First-principles data

According to rev-vdW-DF2, a (1 0 0)-oriented surface of SrZn₂Sn₂ (P2₁/m, no. 11) (9.4 Å film) (remark: doubtful) has a density of states within about 0.2 eV of the Fermi level of 0.294 states/eV per atom.
At the PBEsol level, a (1 0 0)-oriented surface of VW (Cmmm, no. 65) (7.7 Å film) shows a net moment of 0.3 μB/atom.
At the PBEsol level, KRb₄AuO₂Te (P4/mmm, no. 123) shows a shear modulus (Hill average) of 10.34 GPa, a Young's modulus (Hill average) of 26.89 GPa, an elastic constant C11 of 40.95 GPa, an elastic constant C12 of 7.45 GPa, an elastic constant C13 of 13.68 GPa and an elastic constant C33 of 53.84 GPa.
At the r2SCAN level, Pb₂Ta₁₅O₃₂ (R3̄, no. 148) shows an energy of formation of -2.8 eV/atom.